compound & symmetry & theory & plasma frequency [eV] & Fermi-surface rms average of v$_{F}$ [×10⁵ m/s] & ρ$_{0λ}$ product [×10⁻¹⁶ Ω m²] & ω$_{p}$,min [eV] & max. plasma freq. [eV] & ρ × λ (best axis) [×10⁻¹⁶ Ω m²] \\
\hline
ordered Zr$_{0.2}$Ti$_{0.8}$ & #87 & r²SCAN & 3.28 & 2.65 & 13.3 & 2.92 & 3.44 & 12.7 \\
La$_{4}$Ir$_{2}$Sn & #63 & r²SCAN & 1.89 & 2.25 & 36.2 & 1.59 & 2.21 & 27.4 \\